Simulation summary

optB88-vdW//rev-vdW-DF2 predicts that the reaction CH3CH(CH3)NH2* → CH3CH(CH3)NH* + H* on Al-terminated Ni2Al3(10-11) (remark: the same calculation in rev-vdW-DF2 missed its lab check) has an intrinsic activation energy of the surface step, from the adsorbed reactant of 0.76 eV and a transition-state energy relative to the gas-phase reactant of -0.64 eV.
DD-PBE0 on HSE06 geometries gives the complex formed by Sc at the Hf position and F at the O position (ScHf–FO) in monoclinic HfO2 in P21/c (charge +1, spin 1/2, on the O site with 3 Hf at a mean 2.08 Å, about C1 symmetry, nucleus: O with 3 Hf at 2.04 to 2.15 Å, 2.71 Å from the atom with the most spin) an isotropic ¹⁷O hyperfine constant A_iso of -8.04 MHz, an axial component of the ¹⁷O hyperfine tensor, (A∥ − A_iso)/2 of -9.88 MHz, a ¹⁷O quadrupole coupling constant of 0.88 MHz and a site spin magnetisation (Voronoi-cell integration) of 0.057 electrons.
harmonic transition-state theory on RPBE//rev-vdW-DF2 predicts that the reaction Hf(CH3O)(MeCp)2(CH3)* + H* → Hf(CH3O)(MeCp)2* + CH4* on Si-terminated HfSi(210) (axes b < c < a) has a base-10 logarithm of the per-site forward rate constant in s⁻¹ at 200 °C and unit coverages of -0.7, a base-10 logarithm of the per-site forward rate constant in s⁻¹ at 300 °C and unit coverages of 2.0, a base-10 logarithm of the per-site forward rate constant in s⁻¹ at 400 °C and unit coverages of 3.9 and a base-10 logarithm of the per-site reverse rate constant in s⁻¹ at 300 °C and unit coverages of -7.7.
rev-vdW-DF2 gives the band of the bend of OH bonded to Al (mixed with the motion of the slab's own bonds; the lower in wavenumber of 2 such; one mode per cell) at the reacting site before the step Al-O-H* + Hf(NMe2)4 → Al-O-Hf(NMe2)3* + HNMe2 (earlier: AlMe3 monomer binds at O-H and loses Me as CH4, then H2O replaces the grafted group's Me with OH, releasing CH4 (twice)) on SiO2(101) (α-cristobalite, 4.9 single silanols/nm²) (simulation cell of 1.6 nm²) (remark: such values missed their lab check in r2SCAN+rVV10; less sure, as it couples to atoms that were held) a harmonic vibrational wavenumber ν̃ of 652 cm-1.
r2SCAN+rVV10 gives a surface N atom (bonded to 2 Si, and to C of the adsorbate; 0.3 Å below the adsorbate-free surface's top heavy atom) beside intact adsorbed C2H4 on bare (0001)-oriented β-Si3N4 surface (surface coverage 0.67 nm⁻²) (remark: the surface is metastable, as it has a lower form) a shortest N–Si bond length of 1.65 Å, a longest N-Si bond distance of 1.78 Å and a bond length between surface N and adsorbate C of 1.50 Å.
hybrid DFT (HSE06) predicts that interstitial H in amorphous In-Ga-Sn-Zn oxide (In:Ga:Sn:Zn = 2:1:1:2) (mean over 3 sites with 2 In + 1 Zn around the hydroxyl's O, Fermi level at the conduction band minimum, against ½H2) (remark: a learned potential made the glass; not checked against measurements) has an E^f (q = +1) of -1.02 eV.
PBEsol ΔSCF on r2SCAN+rVV10 geometries predicts that an O atom (in Cl2MoO2; bonded to Mo) of reacted MoO2Cl2 (turned into Cl2FMoO2 (with F from the slab, on F and Ti)) on fluorinated (101) surface of anatase TiO2 carrying 5.2 terminal (singly bonded) and 5.2 bridging F per nm² (surface coverage 0.86 nm⁻²) (remark: not checked against measurements; other products may be lower) has an O 1s binding energy minus that of O bonded to Mo in gaseous MoO2Cl2 of 0.01 eV.
hybrid DFT (HSE06) gives Ti on Al's site next to Zn on Al's site in wurtzite AlN in P63mc (charge +1, spin 1/2, about Cs symmetry, nucleus: Al with 4 N at 1.87 to 1.91 Å, 1.91 Å from the atom with the most spin) (remark: the isotropic part lacks core polarization) a principal ²⁷Al hyperfine coupling of smallest magnitude of -22.0 MHz, a principal ²⁷Al hyperfine coupling of second-largest magnitude of -25.5 MHz and a principal ²⁷Al hyperfine coupling of largest magnitude of -26.3 MHz.